Computed values

At the r2SCAN+rVV10 on rescaled rev-vdW-DF2 geometries level, one bromine atom incorporated on the iridium sublattice of IrSi at 0.6 Å below the silicon-terminated (011) face (c > a > b cell setting, Br does not stay on the site when relaxed) (remark: the same calculation in rev-vdW-DF2 missed its lab check on pure metals; metastable, as the impurity lies lower away from the site; reference state: a whole plane shifted sideways, so it may depend on the slab's size; reference state: metastable, as a structure with a displaced host atom lies lower) shows a segregation energy (from the like site 3.5 Å deep, negative if this site is favored) of -4.28 eV.

According to rev-vdW-DF2, a 2-atom cluster of palladium on an α-cristobalite SiO₂(101) slab terminated with 4.9 single silanols nm⁻² (unreacted with the surface) (remark: the same calculation in r2SCAN+rVV10 missed its lab check) has an energy of the heaped or upright form less the flat-lying form of 0.77 eV.

At the RPBE//rev-vdW-DF2 level, Al(N(CH3)2)2Cp adsorbed on Al-terminated θ-CuAl2(001) (remark: the same calculation in rev-vdW-DF2 missed its lab check) shows a formation energy (against Al(N(CH3)2)2Cp(g)) of -0.99 eV and a formation energy (against Al(s), CH4(g), NH3(g) and H2(g)) of 9.97 eV.

According to RPBE + defect scattering theory, Ti_Mo in Al1 Mo3 (space group Pm3̄n, No. 223) (remark: not checked against measurements) has a residual resistivity in the dilute limit of 6.48 μΩ cm per at.%.

At the ωB97M-V//ωB97X-D3(BJ) level, gaseous RuF2(CO)4 (name: tetracarbonyldifluororuthenium) shows a change in the cation's energy on relaxing from the neutral's geometry of -0.66 eV and a change in the anion's energy on relaxing from the neutral's geometry (the anion is in loosely held pieces) of -0.91 eV.

According to r2SCAN, an adatom of scandium on the L12 Al₃Sc(211) surface terminated by both aluminum and scandium (without reconstruction, thermodynamically most stable termination) (remark: this method missed its lab check on pure metals' adatoms; a lower path may exist; uses lower magnetic states in which it wasn't relaxed) has a migration barrier (across [01-1]) of 1.49 eV, an activation energy of diffusion, formation plus migration (across [01-1], stoichiometric crystal at 300 °C) of 2.88 eV and a migration barrier counted from the lowest metastable state on its path (across [01-1]) of 1.36 eV.

At the PBE0-D3(BJ)/SMD//B3LYP-D4 level, the aqueous cleavage of the Nb-O bond of NbO(OH)2-ONbO(OH)2 (a cluster model of Nb2O5) by HF with H3O⁺ (3 further explicit waters, etchant at 1 mol/L, its parts already together, an alternative to the lowest path found, a path on which the metal first binds the new group) (remark: this method missed its lab check; the metal has fewer neighbors than in many solids, so may react far more easily than its film; the metal may hold too few waters; ωB97M-V's barriers on metals are below measured ones; forms with a further bridge, which can be much lower, were left out) shows a Gibbs energy barrier at 25 °C (largest rise from the reactants or any minimum reached first) of 40.5 kJ/mol.

At the PBEsol level, ZrSb2 (space group Pnnm) (r2SCAN structure, axes c < a < b) shows a mean Fermi velocity of 3.89 ×10⁵ m/s.

According to r2SCAN+rVV10, S substituting for Co at the coincidence interface of Si-terminated CoSi2(111) with two sheets of graphene (most stable site, one solute atom per 1.10 nm², matched at 3:7 surface cells, rotated by 10.9°, graphene strained by 0.1% and 0.1%) (remark: an idealized interface, with no sites tried inside the graphene) has a shortest S-Si distance from the solute of 2.30 Å, a shortest S-C distance from the solute of 2.93 Å, a Bader charge of the S solute of -1.29 e and a Voronoi volume of the S solute of 18.5 Å³.

At the r2SCAN + T-matrix and Boltzmann transport level, Sb_B in cubic BAs (space group F4̄3m, No. 216) (N_defect = 1e20 cm^-3, charge state +2, free-carrier scattering omitted) (remark: this method missed its lab check on dopants that give free carriers) shows a lattice thermal conductivity at 300 K (free paths limited by boundaries to 20 nm) of 18.1 W/(m K), a lattice thermal conductivity at 300 K (free paths limited by boundaries to 100 nm) of 46.4 W/(m K) and a lattice thermal conductivity at 300 K (free paths limited by boundaries to 1000 nm) of 86.5 W/(m K).

At the HSE06 on r2SCAN geometries level, GaAs (F-43m) with Si on 3.12% of the Ga sites (6.9×10²⁰ cm⁻³) (periodic array of neutral dopants, at the undoped r2SCAN lattice, no spin-orbit coupling) (remark: not checked against measurements; the sampled k-points may miss some valleys) shows a Fermi level above the conduction band edge (undoped host with as many electrons in jellium) of 0.732 eV.

At the rev-vdW-DF2//r2SCAN+rVV10 level, HCl/hydroxylated m-HfO₂(001), θ(HCl) = 7.6 nm⁻², bridging OH before adsorption 7.6 nm⁻² (simulation cell with a 1.05 nm² cross-section parallel to the surface) shows a shift of the vacuum level from the unmodified surface (against the potential deep in the slab) of 1.23 eV.